Calculated properties

1. polar orthorhombic (Pca21) Hf0.5Zr0.5O2 with uncompensated vacancies on 1.56% of the O sites, (111) film at +2% biaxial strain, one quasi-random Hf16Zr16O63 cell: r²SCAN (remark: not checked against measurements) a lattice parameter 5.314 Å, unit-cell edge b 5.094 Å, c-axis length 5.104 Å
2. Si(100)-(2×1), with one OH and one H on each dimer, and every OH on the same side of the row, band of the bend of SiH bonded to three Si (2 modes per cell) at the reacting site before the step O-H* + HfCl4 → O-HfCl3* + HCl, 1.2 nm² cell: r2SCAN+rVV10 (remark: not checked against measurements; this method's intensities are noisy on Si and Ge, and weak ones by twofold or more) IR intensity per cell from the dynamic dipole normal to the surface 0.2 km/mol
3. oxygen interstitial (O_i) in a-In-Ga-Zn-O with In:Ga:Zn = 3:2:1, charge 0, as a peroxide ion, with O bonded to Ga at 1.94 Å, Ga at 2.00 Å, and O bonded to Zn at 1.97 Å, Zn at 2.35 Å: r²SCAN (remark: a learned potential made the glass) r(O–O) 1.502 Å, maximum harmonic wavenumber ν̃_max of the defect atoms, host held fixed 832 cm⁻¹, average Bader charge of those O atoms -0.72 e
4. HfO2/SiO2 on Si(001) (model 2), model's 80 Si atoms bonded to four Si in the Si in a stack: PBEsol on HSE06 geometries (remark: atoms' shifts narrowly missed their lab check; one small model of the interface; the frozen core made Si's shifts 12% too large in test molecules) mean initial-state Si 2p binding energy shift relative to the average in the Si interior -0.05 eV, minimum initial-state Si 2p core-level shift relative to the mean line inside the Si -0.47 eV, maximum initial-state Si 2p CLS with respect to the Si-interior average 0.18 eV
5. adlayer of acac on Ni/Si-terminated NiSi(010) (axes b < a < c), 1.16 nm² cell, acac: acetylacetonate: rev-vdW-DF2 (remark: not checked against measurements; at best metastable in rev-vdW-DF2; a forced packing, past saturation) mean formation energy per adsorbate at 5.2 per nm², referenced to CH4(g), H2O(g) and H2(g) 5.29 eV
6. Sb_6 adsorbed on pristine β-Mo2N(001), adsorbed without reacting with the surface: r2SCAN+rVV10 (remark: this method missed its lab check; the slab's magnetism may be an artefact) energy of the heaped or upright form less the flat-lying form 1.62 eV
7. Ta1 Zn2 (P63/mmc), r²SCAN geometry: r2SCAN + Boltzmann transport with a constant mean free path (remark: not checked against measurements) orbital magnetoresistance with the field perpendicular to the current (three-axis average, field × mean free path = 100 T nm) 1.6 %, orbital magnetoresistance with the field perpendicular to the current (three-axis average, field × mean free path = 1000 T nm) 54 %, longitudinal orbital MR (three-axis average, field × mean free path = 100 T nm) 0.58 %, longitudinal orbital MR (three-axis average, field × mean free path = 1000 T nm) 13 %
8. amorphous Ga-Zn oxide (Ga:Zn = 5:1), O atom (neighbours Ga at 1.87 Å (which has 3 O), Ga at 1.88 Å (5 O), Ga at 1.95 Å (5 O); 2.82 Å from the defect) at an O vacancy holding one H (charge 0; as H on metal; the missing O was bonded to 3 Ga; nearest metals Ga at 1.7 Å, Ga at 1.8 Å, Ga at 2.0 Å, Ga at 3.2 Å and Ga at 3.5 Å): LAK on r2SCAN geometries (remark: not checked against measurements; a learned potential made the glass; this form is never the stable one in HSE06) one-third of the trace of the ¹⁷O hyperfine tensor -78.7 MHz, principal ¹⁷O hyperfine coupling constant of smallest magnitude -71.0 MHz, ¹⁷O hyperfine coupling Ayy (intermediate-magnitude principal value) -71.1 MHz, ¹⁷O hyperfine tensor eigenvalue of greatest magnitude -93.8 MHz